{"formula": "monoclinic hafnium dioxide", "case": "zirconium at the hafnium position complexed with titanium at the hafnium position, charge +1, spin 1/2, about C1 symmetry, nucleus: Ti with 7 O at 1.88 to 2.24 Å, part of the defect, 2.06 Å from the atom with the most spin", "xc": "r2SCAN on HSE06 geometries", "remark": "transition-metal guests' couplings missed their lab check; the orbital term is left out, and may be large; in a test radical the isotropic part was over 25% off the all-electron value", "⁴⁷Ti anisotropic hyperfine coupling b (A∥ = a + 2b) [MHz]": -0.27}
{"formula": "rutile titania", "case": "fluorine at the oxygen position complexed with fluorine at the oxygen position, charge 0, spin 1, about C2 symmetry, nucleus: Ti with 6 O at 2.00 to 2.03 Å, with the most spin, mean of 2 alike", "xc": "r2SCAN on HSE06 geometries", "remark": "hardly checked against measurements for such a metal; the orbital term is left out, and may be large; in a test radical the isotropic part was over 25% off the all-electron value", "⁴⁷Ti anisotropic hyperfine coupling b (A∥ = a + 2b) [MHz]": 4.04}